Calculated properties

[r²SCAN] Y₂In₃Ga₃ (space group Pmmm): Re(ε) at 633 nm = -14, absorptive part ε2 of the complex permittivity for 633 nm light = 29
[r²SCAN] SmAgAs₂ (space group P4/nmm): Re(ε) at 633 nm = 4.4, absorptive part ε2 of the complex permittivity for 633 nm light = 13